Simulation summary

Task: estimate the r2SCAN+rVV10 result for the band of the antisymmetric Al-N stretch of NH bonded to three Al (mixed with the skeletal bend at NH bonded to three Al; one mode per cell) at the reacting site after the step N-H* + Hf(NEtMe)4 → N-Hf(NEtMe)3* + HNEtMe on AlN(10-10), with one NH2 on each top Al and one H on each top N (0.9 nm² cell) (remark: noisy force constants; the product may have lower forms).
Answer: longitudinal Cartesian force constant between the bonded atoms 9.6 eV/Å² and contrib. of named motion to band 47 %